| Formula | Symmetry | Theory | Result |
|---|---|---|---|
| Mg5Ge2Bi2 | Cmce | DFT (r2SCAN) | volume-normalized absorption cross section of a small nanosphere in water (400–700 nm) 9.8 μm²/μm³; volume-normalized absorption cross section of a small nanosphere in water (700–1350 nm) 3.9 μm²/μm³ |
| C4H8ClNO2S | P21/c | r2SCAN+rVV10 | principal component of the electric field gradient at the nitrogen site -7.35 ×10²¹ V/m²; N-site field-gradient asymmetry parameter 0.31; absolute value of the nuclear quadrupole coupling constant of nitrogen 3.63 MHz; N NQR frequency ν_NQR (highest line) 3.01 MHz; principal component of the electric field gradient at the sulfur site 26.4 ×10²¹ V/m²; S-site field-gradient asymmetry parameter 0.61 |